Computed values

## Sc2Ba2O5 [C2/m]
vdW-DF2 results
remark: doubtful: it includes the strain energy of another functional's geometry
formation energy: -3.5 eV/atom

## Co4VMg3 [R-3m]
RPA@r²SCAN results
formation energy: 0.1 eV/atom

## Fe4Pt3Mn [Pmmm]
PET-OMat-S (machine-learned potential) results
formation energy: -0.1 eV/atom

## Hg2Cd2SeTe3 [P3m1]
MACE-MPA-0 (machine-learned potential) results
formation energy: -0.3 eV/atom

## CuPdAsSeS [Cmc21]
BEEF-vdW results
formation energy: -0.3 eV/atom

## TaV2N3 [R32]
hybrid DFT (HSE06) results
formation energy: -1.3 eV/atom

## fergusonite LuNbO4 [C2/c]
WC results
remark: doubtful: it includes the strain energy of another functional's geometry
formation energy: -3.4 eV/atom

## Sn3Co2 [P-3m1]
MS2 results
remark: doubtful: it includes the strain energy of another functional's geometry
formation energy: -0.1 eV/atom